According to PBEsol, Mn substituting for Fe in FeCu4S4 (I-42m) (1 in 4) has a substitution energy of -0.39 eV.
At the r2SCAN level, a Bi dopant on a Mg site in MgB₄ (Pnma) (sublattice concentration 1/8) shows a substitution energy of 5.10 eV.